Simulation summary

| compound | system | theory | remark | electronic adsorption energy ΔE_ads, exothermic negative [eV] |
|---|---|---|---|---|
| MoOCl4 on trimethylsilylated α-cristobalite SiO2(101) (2.4 OSiMe3 and 2.4 OH per nm²) | coverage 0.61 per nm², intact | CCSD(T)-corrected RPA+rSE//r²SCAN+rVV10 | not checked against measurements; one of several forms of this termination | -0.55 |
| SiH(NMe2)3 adsorbed on Si(100)-(2×1), with one OH and one H on each dimer, and every OH on the same side of the row | coverage 0.85 per nm², intact | ωB97M-V//r²SCAN+rVV10 | not checked against measurements | -0.83 |
| SiH3(NMe2) adsorbed on amorphous HfO2 with 6.7 OH per nm² | coverage 0.84 per nm², intact | ωB97M-V//r²SCAN+rVV10 | not checked against measurements; one small patch, and a learned potential made the glass | -1.17 |
| BCl3 adsorbed on OH-terminated amorphous Al2O3 (7.2 OH nm⁻²) | coverage 0.90 per nm², intact | RPA+rSE@PBEsol//r²SCAN+rVV10 | not checked against measurements; one small patch, and a learned potential made the glass; the surface is metastable, as it has a lower form; a bond of the surface opens | -1.75 |